NdZn3 in Pnma by r2SCAN (remark: metallic, and in good metals electrons carry most of the heat) → κe (Wiedemann–Franz, 300 K) 9.7 W/(m·K), ratio of bulk modulus to shear modulus 2.02, compressional wave velocity 3.98 km/s, shear wave velocity 2.17 km/s, Debye velocity 2.42 km/s, Debye temperature θD 269 K, κ_min 0.64 W/(m·K)
L12 Ni3Ge by r2SCAN (remark: metallic, and in good metals electrons carry most of the heat) → κe (Wiedemann–Franz, 300 K) 19 W/(m·K), ratio of bulk modulus to shear modulus 2.19, compressional wave velocity 6.08 km/s, shear wave velocity 3.24 km/s, Debye velocity 3.62 km/s, Debye temperature θD 485 K, κ_min 1.4 W/(m·K)